DFT results

When Nb$_{2}$Ta$_{6}$PS in P4mm is calculated with r2SCAN, the calculated band gap E$_{g}$ is 0.00 eV.
When a neutral missing B atom in MgB$_{2}$N$_{2}$ in R-3m (B-rich conditions) is calculated with r2SCAN+rVV10, the E$_{form}$ is 1.97 eV.
We ran HSE06 on CeThO$_{4}$ (cerium thorium oxide) in P6$_{3}$mc and found that its calculated minimum vertical gap between the valence and conduction bands is 3.21 eV.
When the (001) surface of TaNi5Bi2 in I4/mmm (no spin) is calculated with r2SCAN+rVV10, the workfunction is 4.73 eV.
When Li$_{4}$SrCu$_{3}$F$_{12}$ (lithium strontium copper fluoride) in Im-3 is calculated with HSE06, the calculated band gap E$_{g}$ is 5.55 eV.
When Li$_{4}$CaZn intermetallic in P-6m2 is calculated with r2SCAN, the volume per atom is 21.8 Å³/atom.
When Hf$_{9}$C$_{4}$N$_{6}$ in C2/c is calculated with r2SCAN, the volume per atom is 12.5 Å³/atom.
When InRa$_{2}$Sb$_{2}$F in P4$_{2}$/mcm is calculated with r2SCAN, the net magnetization is 0.00 μ_B/atom.